| compound | symmetry | case | method | electron affinity [eV] |
|---|---|---|---|---|
| Br₄Os (011) surface | Pbca | terminated by Br (out of OsBr₃) over Br (out of OsBr₃), OsBr₂ (out of OsBr₃), Br, OsBr₂ (out of OsBr₃) and Br, from the bulk band edges | r2SCAN+rVV10 | 5.9 |
| double perovskite IrLa₂NaO₆ (001) surface | - | terminated by 0.5 O (out of 2 O) over LaO, LaO, 2 O, NaIr, 2 O, LaO, LaO, 2 O and NaIr, from the bulk band edges | DFT-r2SCAN | 3.9 |
| Ba₆O₁₈W₃Y₂ (011̄2) surface | R3̄m | terminated by Y over BaO, from the bulk band edges | DFT-r2SCAN | 0.2 |
| orthorhombic S₂Si (100) surface | - | terminated by S over Si, from the bulk band edges | r2SCAN+rVV10 | 3.3 |
| BeZnSi2P4 | I-4 | (001) surface, ending in half a plane of P over ZnSi, from the bulk band edges | DFT-r2SCAN | 4.4 |
| C₅H₃ClCuNS (001) surface | P2₁/c | terminated by H over H, C (out of CH), C (out of CN), Cl (out of CSCl), C, C, CS (out of CSCl), N (out of CN), H (out of CH), Cu and H, from the bulk band edges | DFT-HSE06 | 2.7 |
| O₆Sn₃W (001) surface | C2/c | terminated by O over Sn, from the bulk band edges | DFT-HSE06 | 3.6 |
| Sr2PtIrO6 | C2/m | (110) surface, ending in O over Sr, from the bulk band edges | DFT-r2SCAN | 4.0 |